Computed values

At the PBEsol level, CrB-type niobium monoboride (Cmcm) shows a line resistivity at 8 nm linewidth and 300 K (square cross-section) of 22.7 uOhm cm.

At the HSE06 level, AsFO6Ta2 (Imma) shows a computed direct gap E_g^dir of 3.03 eV.

At the r2SCAN level, the (11-1) surface of ZnSiAsP (Cc) shows a surface energy of 0.96 J m⁻².

According to r2SCAN, pyrochlore bismuth ruthenium oxide has a bulk modulus B_0 of 189 GPa.